DFT results

When the point defect N_{O} in m-ZrO2 (lowest-energy structure taken separately for each charge) is calculated with HSE06 (remark: its two charges lie on unlike sites or axes; not checked against measurements), the transition level above valence band (+2/-1) is 1.84 eV, the pressure coefficient of the transition level's height above the valence band (+2/-1) is -3 meV/GPa and the pressure coefficient of the transition level's depth below the conduction band (+2/-1) is 0 meV/GPa.
We ran HSE06 on a single Cl-for-N substitution at an inner site of unsupported monolayer MoSi2N4 (remark: such values missed their lab check) and found that its transition level above valence band (+1/0) is 0.84 eV, its transition level below conduction band (+1/0) is 1.44 eV and its transition level relative to the vacuum level (+1/0) is -4.96 eV.